{"compound": "V on W's site in amorphous W2C", "system": "mean over sites", "method": "RPBE on r2SCAN geometries", "remark": "not checked against measurements; a learned potential made the glass", "substitution energy (against bulk V and bulk W) [eV]": -1.02}
{"compound": "Hf_Ru substitutional defect in amorphous Ru50Ti50", "system": "mean over sites", "method": "PBEsol on r2SCAN geometries", "remark": "not checked against measurements; a learned potential made the glass", "substitution energy (against bulk Hf and bulk Ru) [eV]": 0.54}
{"compound": "Rh_Ir in IrAl(110) (Al/Ir-terminated, site depth 0.3 Å)", "method": "rev-vdW-DF2", "remark": "this method missed its lab check on pure metals", "substitution energy (Rh taken from solid Rh, Ir returned to solid Ir) [eV]": -0.29, "segregation energy (from the like site 4.4 Å deep, negative if this site is favored) [eV]": -0.03}
{"compound": "substitutional Si replacing one N atom at a depth of 2.1 Å beneath the TiN(100) surface", "method": "r2SCAN+rVV10 on rescaled rev-vdW-DF2 geometries", "remark": "the same calculation in rev-vdW-DF2 missed its lab check on pure metals", "substitution energy (Si taken from solid Si, N returned to gaseous NH3 minus 3/2 H2) [eV]": 6.01}
{"compound": "Sn in place of one Ti atom 2.8 Å below the Si/Ti-terminated C54-TiSi2(131) surface", "system": "axes a < b < c", "method": "rev-vdW-DF2", "remark": "this method missed its lab check on pure metals", "substitution energy (Sn taken from solid α-Sn, Ti returned to solid Ti) [eV]": 4.15, "segregation energy (from the like site 4.6 Å deep, negative if this site is favored) [eV]": 0.06}
{"compound": "Ni in place of one Ti atom 4.5 Å below the Ti(0001) surface", "method": "r2SCAN+rVV10 on rescaled rev-vdW-DF2 geometries", "remark": "the same calculation in rev-vdW-DF2 missed its lab check on pure metals; magnetic, but relaxed without spin", "substitution energy (Ni taken from ferromagnetic solid Ni, Ti returned to solid Ti) [eV]": -0.05}
{"compound": "Bi_Ti substitutional defect in amorphous Ru50Ti50", "system": "mean over sites", "method": "PBEsol on r2SCAN geometries", "remark": "not checked against measurements; a learned potential made the glass; only 1 site gave a value", "substitution energy (against bulk Bi and bulk Ti) [eV]": 1.82}
{"compound": "In in place of one Ti atom 0.4 Å below the Si/Ti-terminated TiSi(210) surface", "system": "axes b < c < a", "method": "RPBE on rescaled rev-vdW-DF2 geometries", "remark": "the same calculation in rev-vdW-DF2 missed its lab check on pure metals", "substitution energy (In taken from gaseous InH3 minus 3/2 H2, Ti returned to solid Ti) [eV]": -0.07, "segregation energy (from the like site 5.1 Å deep, negative if this site is favored) [eV]": -2.38}
{"compound": "Nb_Ru substitutional defect in amorphous Ru46W28N26", "system": "mean over sites", "method": "PBEsol on r2SCAN geometries", "remark": "not checked against measurements; a learned potential made the glass; only 2 sites gave a value", "substitution energy (against bulk Nb and bulk Ru) [eV]": -1.24}
{"compound": "substitutional scandium impurity on a host site 4.0 Å below the stepped (321) face of molybdenum", "method": "r2SCAN+rVV10 on rescaled rev-vdW-DF2 geometries", "remark": "the same calculation in rev-vdW-DF2 missed its lab check on pure metals", "substitution energy (Sc taken from solid Sc, Mo returned to solid Mo) [eV]": -0.07}
{"compound": "Mo in place of one Si atom 5.1 Å below the Si/Ti-terminated Ti5Si3(0001) surface", "method": "r2SCAN+rVV10 on rescaled rev-vdW-DF2 geometries", "remark": "the same calculation in rev-vdW-DF2 missed its lab check on pure metals; the slab may have a lower magnetic state", "substitution energy (Mo taken from solid Mo, Si returned to solid Si) [eV]": 3.14}
{"compound": "one sulfur atom incorporated on the silicon sublattice in the outermost plane of the silicon-terminated (021) face of ZrSi2", "system": "axes c < a < b", "method": "RPBE on rescaled rev-vdW-DF2 geometries", "remark": "the same calculation in rev-vdW-DF2 missed its lab check on pure metals", "substitution energy (S taken from gaseous H2S minus H2, Si returned to solid Si) [eV]": -1.26, "segregation energy (from the like site 5.6 Å deep, negative if this site is favored) [eV]": -1.87}
{"compound": "Hf in place of one Si atom 4.5 Å below the Mo/Si-terminated tetragonal MoSi2(110) surface", "method": "r2SCAN+rVV10 on rescaled rev-vdW-DF2 geometries", "remark": "the same calculation in rev-vdW-DF2 missed its lab check on pure metals", "substitution energy (Hf taken from solid Hf, Si returned to solid Si) [eV]": 1.62}
{"compound": "P on Zr's site in amorphous Zr41Si11N48", "system": "mean over sites", "method": "PBEsol on r2SCAN geometries", "remark": "not checked against measurements; a learned potential made the glass", "substitution energy (against bulk P and bulk Zr) [eV]": 3.53}
{"compound": "Rh replacing one Ni atom in the topmost atomic layer of the Ni-terminated (100) surface of δ-Ni2Si", "system": "axes b < a < c", "method": "rev-vdW-DF2", "remark": "this method missed its lab check on pure metals; the clean slab may be magnetic; run without spin, though it may be magnetic", "substitution energy (Rh taken from solid Rh, Ni returned to ferromagnetic solid Ni) [eV]": -0.11}
{"compound": "Ir_Ni in NiSi(010) (Ni/Si-terminated, site depth 3.3 Å)", "system": "axes b < a < c", "method": "BEEF-vdW on rescaled rev-vdW-DF2 geometries", "remark": "the same calculation in rev-vdW-DF2 missed its lab check on pure metals", "substitution energy (Ir taken from solid Ir, Ni returned to ferromagnetic solid Ni) [eV]": -0.36, "segregation energy (from the like site 5.0 Å deep, negative if this site is favored) [eV]": -0.01}